{"compound": "MoTcO₄Cl₂", "space_group": "P2₁/m", "method": "r²SCAN+rVV10", "mass density [g/cm3]": 3.26, "signed distance to the hull of all other phases (positive above) [meV/atom]": 34, "cohesive energy (E_coh) [eV atom⁻¹]": 4.99}
{"compound": "La₂CuScS₅", "space_group": "Cmc2₁", "system": "ISPIN = 1", "method": "PBE", "mass density [g/cm3]": 4.75, "cohesive energy (E_coh) [eV atom⁻¹]": 5.31}
{"compound": "LuSF", "space_group": "P6₃/mmc", "method": "r²SCAN+rVV10", "mass density [g/cm3]": 6.81, "signed distance to the hull of all other phases (positive above) [meV/atom]": 33, "cohesive energy (E_coh) [eV atom⁻¹]": 6.10, "lab value": "density 6.73 g/cm³ (hexagonal β, X-ray density)"}
{"compound": "MgZnS₂", "space_group": "Pna2₁", "method": "r2SCAN", "mass density [g/cm3]": 3.02, "signed distance to the hull of all other phases (positive above) [meV/atom]": 23, "cohesive energy (E_coh) [eV atom⁻¹]": 3.58}
{"compound": "Cs₂RbBr₃", "space_group": "P4/mmm", "method": "r²SCAN+rVV10", "mass density [g/cm3]": 4.41, "signed distance to the hull of all other phases (positive above) [meV/atom]": 4, "cohesive energy (E_coh) [eV atom⁻¹]": 3.17}
{"compound": "Ti₃FeCo₂", "space_group": "P-3m1", "method": "r2SCAN", "mass density [g/cm3]": 6.61, "signed distance to the hull of all other phases (positive above) [meV/atom]": -4, "cohesive energy (E_coh) [eV atom⁻¹]": 5.05, "N(EF) [per eV per atom]": 0.50}
{"compound": "Cs₄Pb₉", "space_group": "R32", "method": "r2SCAN", "mass density [g/cm3]": 6.00, "signed distance to the hull of all other phases (positive above) [meV/atom]": 34, "cohesive energy (E_coh) [eV atom⁻¹]": 2.46}
{"compound": "La₂PtSi₃", "space_group": "C222₁", "method": "r2SCAN", "mass density [g/cm3]": 7.07, "signed distance to the hull of all other phases (positive above) [meV/atom]": 31, "cohesive energy (E_coh) [eV atom⁻¹]": 5.66, "N(EF) [per eV per atom]": 0.35}